DFT results

Task: estimate the r2SCAN result for La2Cu3Zn2 in Cmcm.
Answer: electrons per atom (filled shells, Zn 3d) 9.9 and band centre from the Fermi level (filled shells, Zn 3d) -7.37 eV

Q: What does HSE06 give for K4ReO5 in I4?
A: The theoretical band gap is 2.1 eV.

Task: estimate the r2SCAN+rVV10 result for HfAgTlSe3 in No. 11.
Answer: theoretical band gap 1.0 eV

Q: What does r2SCAN give for Ga5Pd5Y2 in No. 47?
A: The mean Bader charge (Y) is 1.77 e, the mean Bader charge (Pd) is -0.78 e and the mean Bader charge (Ga) is 0.08 e.

Q: What does r2SCAN+rVV10 give for Pm3CeRb4S8 in No. 166?
A: The electron mass (in the ab plane) is 0.61 m_e and the electron mass (along c) is 0.75 m_e.

Q: What does r2SCAN+rVV10 give for BiSrBS4 in No. 12?
A: The distance to the next valence band is 0.42 eV.

Q: What does r2SCAN+U+rVV10 shifted to the HSE06 gap give for MnRaCl5 in No. 9?
A: The refractive index at long wavelengths is 1.97, the electronic permittivity is 3.87, the refractive index at 589 nm is 2.09, the birefringence at long wavelengths is 0.230, the birefringence at 589 nm is 0.348 and the onset of direct absorption at 1 per μm is 2.54 eV.

Q: What does r2SCAN+rVV10 shifted to the HSE06 gap give for BiAgCsCl6 in No. 5?
A: The theoretical onset above band gap is 0.06 eV, the onset of direct absorption at 10 per μm is 2.67 eV, the direct absorption at 589 nm is 0.56 per μm and the efficiency of an ideal solar cell 0.5 μm thick by direct absorption is 16.6 %.

Task: estimate the r2SCAN+U+rVV10 result for MnLiKBr4 in No. 11.
Answer: hole mass (along b) 0.61 m_e and hole mass (along a) 9.2 m_e

Task: estimate the r2SCAN result for Sn2OClF in No. 67.
Answer: r2SCAN gap without the coupling 2.22 eV

Task: estimate the r2SCAN result for Sr2Ag(AsO4)2 in C2/m.
Answer: theoretical band gap 0.8 eV

Q: What does r2SCAN give for TaInO4 in No. 65?
A: The r2SCAN gap without the coupling is 3.05 eV.

Q: What does r2SCAN shifted to the HSE06 gap give for ScHoS3 in No. 62?
A: The refractive index at long wavelengths is 2.60, the electronic permittivity is 6.75, the refractive index at 589 nm is 2.79, the birefringence at long wavelengths is 0.067, the birefringence at 589 nm is 0.085 and the Abbe number is 10.

Task: estimate the r2SCAN+rVV10 shifted to the HSE06 gap result for C20H18N8NiS4 in P-1.
Answer: refractive index at 589 nm (at 32° from a) 1.76, refractive index at 589 nm (at 20° from c) 2.39 and refractive index at 589 nm (at 19° from b) 2.61

Q: What does r2SCAN give for In8PtY2 in No. 123?
A: The bulk modulus is 70 GPa.

Q: What does r2SCAN give for Cu2ZrSe2S in C2/m?
A: The elastic constant (C46) is 2.0 GPa.